Calculated properties

Formula; Space group; System; Method; Remark; Result
ZrAlCN; P3m1; -; r2SCAN; -; magnetic moment per atom 0.00 μ_B/atom
Ni₁₆Pt₁₆Ge₆Si₂₄BAs; P1; -; r2SCAN; -; "shear modulus 75 GPa; Young's modulus of elasticity 197 GPa"
layered perovskite Sr₂MoO₄; I4/mmm; (001) facet; r2SCAN; -; electron work function 1.68 eV
Zr₁₅Ag₂Hg₂Sn; P4₂/m; (100) facet; r2SCAN+rVV10; -; surface energy σ 2.05 J/m²
PbYIO₆; P3̄1c; -; HSE06; -; calculated bandgap 3.25 eV
Y3Ta12NbO36; P1; -; r2SCANh; the magnetic order is undecided; "maximum local magnetic moment 1.05 μ_B; magnetisation μ0M 0.04 T"
YTaN2; P63/mmc; -; r2SCAN; -; volume per atom 12.1 A^3/atom
CoNi₉; P2₁; (001) facet; r2SCAN; on the CoNi3 side of (001), next to Co and Ni; "dissociative adsorption barrier of gas-phase H₂O (r2SCAN) 0.19 eV; r²SCAN barrier height ΔE‡ for dissociating adsorbed H₂O 0.72 eV; r2SCAN transition-state energy for H₂O dissociation 0.19 eV; H₂O dissociated-state energy with the fragments next to each other (r2SCAN meta-GGA) -1.09 eV"
Pt₂Zn; Pmma; -; r2SCAN; -; ΔHf -0.42 eV/atom
NaTa₇Nb₂C₉; P1; -; r2SCAN; -; magnetic moment per atom 0.00 μ_B/atom
MnFeCr₁₀N₁₂; P4mm; neutral N vacancy, in the nitrogen-rich limit; r2SCAN; -; defect formation enthalpy ΔHf 0.45 eV
Zr₂Cd₃; R3̄m; (011̄5) facet; PBEsol; -; surface energy σ 1.03 J/m²
In₁₁IrSi₁₂Se₃₆; P321; -; HSE06+D3; -; volume per atom 23.3 A^3/atom
In₂(CN₂)₃; P321; -; r2SCAN+rVV10; -; ΔHf -0.05 eV/atom
MnCoGe; Ima2; -; r2SCAN; -; volume per atom 12.9 A^3/atom
RbBaCuSnSe4; I-4; -; HSE06; -; ΔHf -1.06 eV/atom
Rb₅AgP₂; Immm; -; r2SCAN; -; magnetic moment per atom 0.00 μ_B/atom
TaZnGa₂; Cmmm; -; PBEsol; -; "shear modulus 72 GPa; Young's modulus of elasticity 184 GPa"
Ti₃GaN; Cmcm; -; r2SCAN; -; "calculated density 5.57 g/cm³; energy above the convex hull of competing phases -63 meV/atom; cohesive energy 5.50 eV/atom; total DOS at the Fermi energy 0.56 per eV per atom"
tellurium disulfide; R3̄m; -; HSE06+D3; -; volume per atom 23.5 A^3/atom
La₂VReSb₂O₁₂; P2₁/m; -; r2SCAN; -; magnetic moment per atom 0.00 μ_B/atom
Hf₁₉C₁₁P₅S₄; P3m1; -; r2SCAN; -; ΔHf -1.27 eV/atom
CuSbSe; Cm; (010) facet, slab: large; r2SCAN; -; "energy of hydrogen adsorption with the regularized-restored SCAN (r²SCAN) functional -0.19 eV; energy of chlorine adsorption with the regularized-restored SCAN (r²SCAN) functional -0.82 eV; E_ads(H) − E_ads(Cl) (r2SCAN) 0.62 eV"
Pt3Rh4Se13; P3; -; r2SCAN+rVV10; -; magnetic moment per atom 0.00 μ_B/atom
LaTh₂Ni; Pnma; -; r2SCAN+rVV10; -; B0 52 GPa
LiNi₂AlO₆; C2/m; -; r2SCAN+U+rVV10; -; volume per atom 9.6 A^3/atom
TlCrTe₂; R3̄m; -; r2SCAN+rVV10; -; ΔHf -0.42 eV/atom
CaSmAlTiO₆; Pc; -; r2SCAN; -; ΔHf -3.52 eV/atom
Y₆ZrTe₇; R3̄; -; r2SCAN+rVV10; -; "calculated density 6.34 g/cm³; energy above the convex hull of competing phases 119 meV/atom; cohesive energy 4.95 eV/atom; total DOS at the Fermi energy 0.58 per eV per atom"
Hf₄Cd₄InB₆; P3m1; -; r2SCAN; -; volume per atom 14.6 A^3/atom
CdSn₄Te₅; Immm; -; r2SCAN+rVV10; -; "shear modulus 26 GPa; Young's modulus of elasticity 66 GPa"
Lu₃Y₃NiCuGe₄; P2/c; (010) facet; RPBE; -; RPBE molecular adsorption energy of N₂ -1.18 eV